First-principles data

Calculations on a (10-11)-oriented surface of Ni4Zn (space group R-3m) (4.3 Å film) with HISS (remark: doubtful: the cells may be in different spin or electronic states, so their differences needn't come from the stated change) yield a net magnetization of 0.73 μB/atom.
Calculations on TiNbCo2Pt2Al2 (space group C222) with LDA yield a net magnetization of 0.05 μB/atom.
Calculations on a (100) film of Ti2C (about 10 Å thick, with Cr for the outermost Ti) with HISS yield a net magnetization of 0.48 μB/atom.
With LDA, we obtain for Co5Cu3Al2 (space group Pm) a net magnetization of 0.60 μB/atom.
Calculations on a (100)-oriented surface of Co5Ta (space group Cmmm) (3.6 Å film) with HSE06 yield a net magnetization of 1.40 μB/atom.
With r2SCAN, we obtain for a (101)-oriented surface of CaFe2Si2 (space group I4/mmm) (10.8 Å film) a net magnetization of 0.78 μB/atom.
Calculations on Co2Ga3Ni (space group P-3m1) with PBEsol yield a net magnetization of 0.14 μB/atom.
Calculations on a (110)-oriented surface of Fe3NiPt2 (space group P4/mmm) (11.2 Å film) with HSE06 yield a net magnetization of 1.93 μB/atom.
With r2SCAN, we obtain for a (010)-oriented surface of Sr2PbO4-type GeMn2O4 (4.6 Å film) (remark: not the ground state) a net magnetization of 1.43 μB/atom.
Calculations on O4TiV (space group Pmc21) with PBEsol yield a net magnetization of 0.16 μB/atom.
With HSE06, we obtain for a (100) film of FePtNi (about 8 Å thick (on the ordered crystal's own axes), with Mn for the outermost Fe) a net magnetization of 1.69 μB/atom.
Calculations on Al4Co2NiRh (space group R-3m) with PBEsol yield a net magnetization of 0.15 μB/atom.
Calculations on a (100)-oriented surface of Pt2PuSi2 (space group P4/nmm) (8.4 Å film) with PBEsol (remark: not the ground state) yield a net magnetization of 1.06 μB/atom.
With PBEsol, we obtain for the (10-10) surface of UPtIn (space group P-62m) (18.9 Å film) a net magnetization of 0.76 μB/atom.
Calculations on a (001)-oriented surface of CrRh2Te4 (space group C2/m) (17.8 Å film) with PBEsol yield a net magnetization of 0.41 μB/atom.
Calculations on AlNi3Pd3Pt (space group C2/c) with r2SCAN (remark: doubtful) yield a net magnetization of 0.34 μB/atom.